First-principles data

formula, space group, case, method, remark, result
adsorption layer of NH3 on the molybdenum/nitrogen-terminated (001) facet of beta-phase Mo2N, -, 1.08 nm² cell, r2SCAN+rVV10//rev-vdW-DF2, not checked against measurements; at best metastable in rev-vdW-DF2, "E_ads per adsorbate at 9.3 nm⁻² (average, negative = bound) -0.85 eV"
clean α-Al2O3(0001) slab, -, "surface Al atom (bonded to 3 O, and to F of the adsorbate; 0.2 Å above the adsorbate-free surface's top heavy atom) beside intact adsorbed CF3COOH, coverage 0.73 per nm²", PBEsol ΔSCF on r2SCAN+rVV10 geometries, "its lab check passed, but had no case like this; at best metastable, as a reacted form is lower; a bond of the surface opens", ΔE_B(Al 2p3/2) relative to the substrate line 0.37 eV
Mo(C6H6)2 on an otherwise clean Cu(111) surface, -, "coverage 1.14 per nm², intact", vdW-DF2, the same calculation in r2SCAN+rVV10 missed its lab check, adsorbate binding energy E_b (more negative = stronger binding) -0.70 eV
"SiO2(101) (α-cristobalite, 4.9 single silanols/nm²)", -, "band of the O-H stretch of OH bonded to Si (the higher in wavenumber of 2 such; one mode per cell) at the reacting site before the step O-SiH2I* + H2O → O-SiH2(OH)* + HI (earlier: SiH2I2 binds at O-H and loses I as HI), 1.6 nm² cell", PBEsol, such values missed their lab check in r2SCAN+rVV10, harmonic normal-mode frequency 3735 1/cm
initially clean amorphous InGaZnO4 after adsorption of 12.0 HCl/nm², -, "removal of one surface atom as GaCl3(g), 1.16 nm² cell", rev-vdW-DF2//r2SCAN+rVV10, "not checked against measurements; a rebuilt layer, which a real surface needn't reach; an upper bound; one patch of a glass that a learned potential made", "E_removal (easiest site found, any ligands from the surface) 3.14 eV"
vacuum-separated HfO2 (-111) slab containing 6 cation layers and constructed from the monoclinic structure (space group P21/c), -, "bare, doped with 1 Ce for Hf per 44 Å² cell, dopants in the outermost cation layer", PBEsol on r2SCAN+rVV10 geometries, not checked against measurements, solution energy (taking up fluorite CeO2 and giving off monoclinic HfO2) -0.174 eV per Ce; change in vacuum-level offset upon doping (face nearer the dopants minus far face) -0.48 eV
Ru, P6_3/mmc, "freestanding 1.22 nm thick membrane with (11-20) surface orientation, made, 9 atomic layers, 300 K, current along [1-100]", RPBE on rescaled r2SCAN geometries, not checked against measurements; functionals differ widely on its moments, width-normalised ballistic conductance for a chemical potential shift of -0.2 eV 10.8 G₀/nm; width-normalised ballistic conductance for a chemical potential shift of -0.1 eV 11.2 G₀/nm; width-normalised ballistic conductance for a chemical potential shift of +0.1 eV 12.6 G₀/nm; width-normalised ballistic conductance for a chemical potential shift of +0.2 eV 13.8 G₀/nm
amorphous Si3N4 with 4.3 NH2 and 4.3 NH per nm², -, "reaction Hhfac → C5HO2F6* + H* (Hhfac = hexafluoroacetylacetone (enol)), 1.16 nm² cell, gas at 10 Pa", transition-state theory on optB88-vdW//r2SCAN+rVV10, r2SCAN+rVV10 missed its lab check on sticking probabilities; its edge-sharing tetrahedra may be unusually reactive; no saddle was found; one patch of a glass that a learned potential made; the slab has a lower form, "log10 of the forward rate per site in s⁻¹ at 250 °C, ignoring the reverse reaction 4.2"
CH4 adsorbed on Si-terminated HfSi(210) (axes b < c < a), -, -, detailed balance with unit sticking on r2SCAN+rVV10//rev-vdW-DF2, the same calculation in rev-vdW-DF2 missed its lab check on binding energies, base-10 logarithm of the desorption rate constant in s⁻¹ at 200 °C 10.8; base-10 logarithm of the desorption rate constant in s⁻¹ at 300 °C 11.3; base-10 logarithm of the desorption rate constant in s⁻¹ at 400 °C 11.6
gas-phase ion-pair formation e⁻ + WOF4(OMe2) → WOF3(OMe2)⁺ + F⁻ + e⁻, -, -, r2SCAN-D4//ωB97X-D3(BJ), not checked against measurements, thermochemical threshold at 0 K 9.23 eV
ZnS, F-43m, "shear displacement of 1/2[1-10] across the (111) slip plane, in the shuffle set, under 3% tensile strain along the plane's normal, counting the work against that constant stress", HSE06 on r2SCAN geometries, not checked against measurements, unstable SFE with out-of-plane relaxation only 937 mJ/m²
aqueous reaction with reactants H2O2 and GeHF2(SiH3) and products H2O and GeHF2(OSiH3), -, "undissociated molecules at 1 mol/L in pure water, no explicit solvent", ωB97M-V/C-PCM//B3LYP-D4, checked against only a few measurements, Gibbs free energy of reaction at 25 °C -439.5 kJ/mol
gaseous Nb(OEt)3⁻, -, "doublet, anion of: triethoxoniobium", PBE0-D3(BJ)//ωB97X-D3(BJ), the ion is at best metastable, ΔE_elec (quartet − doublet) 0.00 eV
third transition state in the aqueous cleavage of the Si-Ge bond of Si(GeH3)(OH)2-GeH3 (a cluster model of SiGe) by water, -, "3 further explicit waters, in pure water, associative path; at this point: H transfer", ωB97M-V/SMD//B3LYP-D4, -, IAO-derived charge of the silicon center 1.58 e; IAO atomic charge on the departing Ge atom -0.18 e
(001)-oriented SrTiO3/LaAlO3 perovskite superlattice, -, "1 and 1 cation planes in turn, stress-free, space group P4bm", r2SCAN+rVV10, not checked against measurements, mean bond distance around Sr 2.694 Å; minimum Sr bond distance d_min 2.620 Å; effective co-ordination number of strontium 11.0; largest strontium shift from the ideal position 0.12 Å; mean bond distance around La 2.637 Å; minimum La bond distance d_min 2.539 Å
gas-phase reaction AlH2(CH3O) → AlH2 + CH3O, -, -, ωB97M-V//PBE0-D3(BJ), not checked against measurements, enthalpy change for the reaction at 298 K 483.8 kJ/mol
"hydroxylated β-Ga2O3 substrate, (010) face, OH site density 5.8 nm^-2 (terminal) and 5.8 nm^-2 (bridging)", -, "reaction O-H* + HfCl4 → O-HfCl3* + HCl (first ligand exchange), 1.37 nm² cell", HSE06-D3(BJ)//r2SCAN+rVV10, not checked against measurements, "ΔE_ads before reaction (negative if bound) -2.69 eV; overall reaction energy, from separated reactants to separated products -0.88 eV; reaction energy from separated reactants to separated products, best site found -2.13 eV; reaction energy to the adsorbed product state, referenced to the separated reactants, before desorption -1.01 eV; desorption energy of the gaseous product 0.13 eV"
reaction AlH3(N(CH3)3)* → AlH2(N(CH3)3)* + H* on Al-terminated RuAl(100) precovered with 2.5 acac per nm², -, "1.61 nm² cell, acac: acetylacetonate", harmonic transition-state theory on RPBE//rev-vdW-DF2, "may be too fast, as any rise to the separated fragments isn't counted; the reactant is unbound in this method, so this means little", log10 k_f(200 °C) in s⁻¹ 4.7; log10 k_f(300 °C) in s⁻¹ 6.2; log10 k_f(400 °C) in s⁻¹ 7.3
gaseous SeH(NH2), -, name: amidohydridoselenium, binary-encounter-Bethe (BEB) theory on Hartree-Fock orbitals with an ωB97M-V threshold, not checked against measurements, total electron ionization cross section at 10 eV 0.157 Å²; total electron ionization cross section at 12 eV 0.657 Å²; total electron ionization cross section at 15 eV 1.66 Å²; total electron ionization cross section at 20 eV 3.24 Å²; total electron ionization cross section at 30 eV 5.35 Å²; total electron ionization cross section at 50 eV 6.90 Å²
the gas-phase dissociative ionization e⁻ + AlMeBr2 → AlBr2 + CH3⁺ + 2 e⁻, -, -, ωB97M-V//ωB97X-D3(BJ), not checked against measurements, thermochemical threshold at 0 K 13.31 eV
CHNCH2CH2N* → NCH2CH2N* + CH* on Al/Ni-terminated NiAl(110), -, -, optB88-vdW//rev-vdW-DF2, not checked against measurements, "reaction energy relative to isolated adsorbed species, without coadsorbate interactions -0.20 eV"
a parallel bilayer of MoS2 with its upper layer shifted 1/6 of the cell's long diagonal from AbA AbA stacking, -, "at -1% biaxial strain, sites lettered from the bottom, anions in capitals, AbA BcB is at 1/3", r2SCAN+rVV10, not checked against measurements, total energy referenced to the AbA BcB-stacked structure 41.46 meV per unit cell; d_int (distance between the layers' facing atomic planes) 3.462 Å; potential step ΔV (upper minus lower vacuum) -8.7 mV
titanium segregated at the Mo(001)∥TiN(001) coincidence interface, -, "one solute atom per 0.79 nm², matched at 8:9 surface cells, rotated by 45°, TiN strained by -0.7% and -0.7%", RPBE, "the same calculation in r2SCAN missed its lab check; an idealized interface, with no sites tried inside the TiN", "Rice-Wang strengthening energy per solute atom (positive = strengthening, negative = embrittling), solute remaining on the Mo surface 0.00 eV"
a-In–Ga–Zn–O with cation ratio In:Ga:Zn = 1:1:2, -, "O atom (bonded to 2 In and 2 Zn; 3.12 Å from the defect) at an O vacancy (charge +2; the missing O was bonded to 2 In and 2 Zn; nearest metals Zn at 2.0 Å, In at 2.4 Å, In at 2.4 Å, Zn at 3.0 Å and Ga at 3.4 Å)", LAK on r2SCAN geometries, such values missed their lab check; a learned potential made the glass; includes a lasting rearrangement of the glass, C_Q(¹⁷O) -2.90 MHz
hexagonal GeO2, -, "oxygen vacancy defect, charge +1, spin 1/2, about C1 symmetry, nucleus: Ge with 4 O at 1.74 to 1.75 Å, 3.18 Å from the atom with the most spin", HSE06, this charge is never the stable one, germanium-73 quadrupole coupling constant (QCC) 8.69 MHz; quadrupole asymmetry parameter 0.70; ∫(ρ↑ − ρ↓) dV over the atom's Voronoi cell 0.013 electrons; s-projected spin magnetization within the atom's PAW sphere 0.007 electrons; PAW-sphere p spin population of the atom 0.008 electrons; d-projected spin magnetization within the atom's PAW sphere 0.001 electrons
Σ77 (645)[11-2] symmetric tilt grain boundary in CsCl-type RhAl, -, -, r2SCAN, -, nearest-neighbor Al-Al distance (shortest) 2.40 Å; nearest-neighbor Al-Rh distance (shortest) 2.40 Å; nearest-neighbor Rh-Rh distance (shortest) 2.59 Å
(2×2)-O_fcc/Ir(111) at θ_O = 0.25, -, "C atom (bonded to 3 H and Si; C-Si 1.90 Å) of intact adsorbed SiMe4, coverage 0.98 per nm²", r2SCAN ΔSCF on r2SCAN+rVV10 geometries, "its lab check passed, but had no case like this", BE(C 1s) relative to the Fermi edge with single-line experimental calibration 283.08 eV
the reaction CH2NH* → CH2* + NH* on Mo(110), -, -, r2SCAN+rVV10//rev-vdW-DF2, the same calculation in rev-vdW-DF2 missed its lab check, "intrinsic activation energy of the surface step, from the adsorbed reactant 0.76 eV; transition-state energy relative to the gas-phase reactant -2.16 eV"
gaseous NiHI⁻, -, "doublet, anion of: hydridoiodonickel", ωB97X-D3(BJ), -, Hirshfeld partial charge on nickel -0.24 e; Hirshfeld partial charge on hydrogen -0.24 e; Hirshfeld partial charge on iodine -0.52 e; Hirshfeld spin population ρ_spin(Ni) 1.01; Hirshfeld spin population ρ_spin(H) -0.01; Hirshfeld spin population ρ_spin(I) -0.01
wurtzite AlN with 33.3% La on the cation sublattice, -, "(0001) film at -2% biaxial strain, one quasi-random Al32La16N48 cell, uniform polarization reversal through the layered hexagonal structure", r2SCAN+rVV10, not checked against measurements; the saddle didn't fully converge, ferroelectric switching barrier 322.0 meV per formula unit
"interstitial Ir impurity in hydrogenated silicon nitride dielectric (amorphous SiN:H, [H] = 20 at.%)", -, "charge +1, mean over cells' lowest sites", r2SCAN, the glass is a bond-switching model, QTAIM charge of Ir -0.30 e; total magnetic moment 0 Bohr magnetons
elementary step CNH2* + * → CNH* + H* on tetragonal WSi2(112) with Si termination, -, -, harmonic transition-state theory on optB88-vdW//rev-vdW-DF2, the same calculation in rev-vdW-DF2 missed its lab check on barriers; the surface itself rearranges, log10 k_f(200 °C) in s⁻¹ 3.6; log10 k_f(300 °C) in s⁻¹ 5.2; log10 k_f(400 °C) in s⁻¹ 6.4; base-10 logarithm of the per-site reverse rate constant in s⁻¹ at 300 °C and unit coverages 2.8